Calculated properties

| crystal | case | theory | remark | result |
|---|---|---|---|---|
| O at the asymmetric 61.9° grain boundary (1 -5 5)/(-7 -1 1) (Σ17) in bcc Mo | lowest arrangement found, 1.41 solute atoms per nm² | RPBE | not checked against measurements; the solute changed the boundary's structure | average segregation energy per solute atom (reference: most stable site in bulk Mo, negative if bound) -2.48 eV |
| methylated amorphous SiO₂ with 2.8 Si-CH₃/nm² and 1.4 OH/nm² (model of SiOCH) | reaction C4H12NSi* + NH3 → C4H14N2Si + H* at a full inhibitor layer of bis(dimethylamino)dimethylsilane (bound by SiMe2(NMe2)2 + H* → SiC4H12N* + C2H7N; 0.7 per nm²), 1.45 nm² cell | r2SCAN+rVV10 | one patch of a glass that a learned potential made; the slab may have a lower form | Bader charge on the reacting O atom in the transition state -1.60 e; Bader charge on the reacting Si atom in the transition state 3.06 e; Bader charge on the reacting N atom in the transition state -1.33 e; Bader charge on the reacting H atom in the transition state 0.50 e |
| a free-standing (110) film of 6 cation layers cut from tetragonal (P42/nmc) Hf0.5Zr0.5O2 | indexed on a 3.6 × 3.6 × 5.2 Å cell, Hf and Zr in alternate planes, with 2 NH3 taken up on each face per 26 Å² cell | r2SCAN+rVV10 | not checked against measurements; it may have no barrier to the lower form; only metastable | interlayer spacing between cation layers 1 and 2 (numbered from the surface, averaged over both faces) 2.492 Å; interlayer spacing between cation layers 2 and 3 (numbered from the surface, averaged over both faces) 2.545 Å; interlayer spacing between cation layers 3 and 4 (numbered from the surface, averaged over both faces) 2.532 Å |
| gas-phase oxidative addition Ru(acac)2(CO) + NH3 → RuH(acac)2(NH2)(CO) | acac: acetylacetonate | ωB97M-V//ωB97X-D3(BJ) | - | Eckart transmission coefficient for the highest-energy transition state at 100 °C 2; Eckart transmission coefficient for the highest-energy transition state at 200 °C 1.5; Eckart transmission coefficient for the highest-energy transition state at 300 °C 1.3; Eckart transmission coefficient for the highest-energy transition state at 400 °C 1.2 |
| O atom transfer from adsorbed HCO to the Si-terminated NbSi₂(101̄2) surface, leaving CH* | - | harmonic transition-state theory on RPBE//rev-vdW-DF2 | - | base-10 logarithm of the forward reaction rate constant in s⁻¹ at 200 °C 9.8; base-10 logarithm of the forward reaction rate constant in s⁻¹ at 300 °C 10.4; base-10 logarithm of the forward reaction rate constant in s⁻¹ at 400 °C 10.9 |
| R-stacked 2L-MoSe₂ halfway along the sliding coordinate connecting the AbA BcB and AbA CaC states | sites lettered from the bottom, anions in capitals, doped by two symmetric gates, carriers at 300 K, atoms held fixed | rev-vdW-DF2 with spin-orbit coupling | not checked against measurements | electronic free-energy difference ΔF from the AbA BcB configuration at 3×10¹³ electrons/cm² 17.33 meV per unit cell |
| a-Si₃N₄ with 4.3 NH₂/nm² and 4.3 NH/nm² | reaction Ru(tmm)(CO)3 → Ru(tmm)(CO)2* + CO (Ru(tmm)(CO)3 = tricarbonyl(trimethylenemethane)ruthenium) at a full inhibitor layer of benzoic acid (bound by PhCOOH + NH2* → C7H5O2* + NH3; 4.3 per nm²), less one molecule per cell,, 1.16 nm² cell | r2SCAN+rVV10 | not checked against measurements; a higher saddle may lie on the way; from a constrained structure, not a true saddle; its edge-sharing tetrahedra may be unusually reactive; one patch of a glass that a learned potential made; the slab has a lower form | ΔETS (vs. separated reactants) 2.49 eV; activation energy Ea referenced to the adsorbed state 3.06 eV; transition-state destabilization by the inhibitor (positive if raised), inhibited minus uninhibited surface at their respective best sites 1.57 eV |
| amorphous InGaZnO4 of low density (4.75 g/cm³) | Ga atom (bonded to 4 O; 3.02 Å from the defect) at an O vacancy (charge 0; the missing O was bonded to 2 In and 1 Zn; nearest metals Zn at 1.6 Å, In at 1.9 Å, In at 2.5 Å, Ga at 3.0 Å and Ga at 3.5 Å) | HSE06 on r2SCAN geometries | such values missed their lab check; a learned potential made the glass | ⁷¹Ga quadrupolar coupling constant C_Q -18.6 MHz |
| hydroxylated wurtzite ZnO(0001), with 5.6 bridging OH per nm² | adsorbed product of the step OH* + CF3COOH → O2CCF3* + H2O, coverage 0.92 per nm² | r2SCAN on r2SCAN+rVV10 geometries | the slab has an unscreened polarization field; the product may have lower forms | adsorption-induced vacuum level shift ΔE_vac (relative to the surface without adsorbate) 1.07 eV |
| sapphire (Al₂O₃) | P atom occupying an Al lattice site, charge -4, atom: Al with 3 O at 1.79 to 1.80 Å and 1 P at 2.23 Å, 2.2 Å from the defect | DFT-r2SCAN | - | Al Bader charge q (ground state) 2.40 e; shift in the QTAIM atomic charge of Al from its value in the defect-free crystal -0.11 e |
| bare TiN(100) surface | surface Ti atom (bonded to H and 5 N; 0.1 Å above the adsorbate-free surface's top heavy atom) beside adsorbed atomic H, coverage 0.86 per nm² | r2SCAN ΔSCF on r2SCAN+rVV10 geometries | its lab check passed, but had no case like this | ΔBE(Ti 2p3/2) vs. the substrate peak 0.28 eV; initial-state Ti 2p3/2 chemical shift referenced to the substrate signal 0.22 eV; final-state (screening) contribution to the Ti 2p3/2 binding energy shift from the substrate line 0.06 eV |
| hydroxylated m-ZrO₂(1̄11) surface (4.5 bridging OH/nm²) | tricarbonyl(trimethylenemethane)ruthenium adsorbed, 1.33 nm² cell | rev-vdW-DF2//r2SCAN+rVV10 | not checked against measurements | adsorption energy for molecular (undissociated) adsorption, negative if favourable -0.59 eV |
| hydroxylated rutile SnO₂(110) with 4.7 terminal OH and 4.7 μ-OH per nm² | reaction O-H* + ZnCl2 → O-ZnCl* + HCl (first ligand exchange), 1.29 nm² cell | r2SCAN+rVV10 | sensitive to the slab's thickness | transition-state interatomic distance of the H–Cl bond made in the reaction 1.38 Å; transition-state interatomic distance of the Zn–O bond made in the reaction 2.03 Å; TS bond length of the O–H bond that is cleaved 1.53 Å; TS bond length of the Zn–Cl bond that is cleaved 2.49 Å; lower bound on the TS imaginary frequency 186 cm-1 |
| W(110) (clean surface) | (diisopropylamino)silane adsorbed, 1.13 nm² cell | transition-state theory on rev-vdW-DF2//r2SCAN+rVV10 | this method missed its lab check on desorption | Arrhenius activation energy of molecular desorption at 250 °C 3.14 eV; 150 °C rate constant for desorption as the intact molecule, as log10(k/s⁻¹) -18.4; 250 °C rate constant for desorption as the intact molecule, as log10(k/s⁻¹) -11.2; 350 °C rate constant for desorption as the intact molecule, as log10(k/s⁻¹) -6.4; 450 °C rate constant for desorption as the intact molecule, as log10(k/s⁻¹) -2.9 |
| Zn-Ta codoped zincblende GaN with 33.3% and 16.7% of the cations replaced, respectively | stress-free, one quasi-random Ga24Zn16Ta8N48 cell | DFT-PBEsol | not checked against measurements | ΔE relative to wurtzite 30.2 meV per formula unit |
| unimolecular decomposition AsOBr₂⁻ → O + AsBr₂⁻ in vacuum | - | ωB97M-V//ωB97X-D3(BJ) | not checked against measurements; a ground state's spin is unsure | dissociation energy D_0 5.58 eV |